[DFT-PBEsol] Ni3CoFe (001) (space group Cmcm), t_film = 3.5 Å: γ_surf = 2.7 J/m2
[DFT (LDA)] YNbO4 (yttrium orthoniobate) (space group I4_1/amd) (remark: doubtful: it includes the strain energy of another functional's geometry): formation energy = -3.5 eV atom⁻¹
[hybrid DFT (HSE06)] LiO (dilithium peroxide) (space group C2/m), Mg dopant on a Li site (MgLi), substitution level 1/24: cell length a = 5.662 Å, unit-cell edge length b = 3.480 Å, cell length c = 3.925 Å, average bond length at the dopant site (5 nearest neighbors) = 2.014 Å, per-atom volume change ΔV/V0 = 2.137 %
[revPBE0+SOC] In8P5Sb3 (space group Pm), neutral P on the Sb site (PSb) (site 2 of 3), 32-atom supercell: calculated width of the largest electronic gap close to EF = 0.711 eV, calculated HOMO-LUMO energy gap ΔEHL = 0.711 eV